A surface Ir atom (bonded to H and 9 Ir, and to Si of the adsorbate; 0.2 Å above the adsorbate-free surface's top heavy atom) beside reacted SiH2I2 (split into SiH (on Ir), H (on Ir) and 2 × I (on Ir)) on bare (111)-oriented iridium surface (coverage 0.98 per nm²) was studied in r²SCAN on r²SCAN+rVV10 geometries (remark: other products may be lower), where its ground-state q_Bader(Ir) equals -0.33 e and its Bader charge on core-ionised Ir, counting the hole's positive charge equals -0.45 e.